Calculations on CoSb2 (Pnnm) (+1% uniaxial strain along [010]) with PBEsol yield a longest Co–X distance (X = first-shell neighbor) of 2.531 Å and a ⟨ε⊥⟩ of -0.178 %.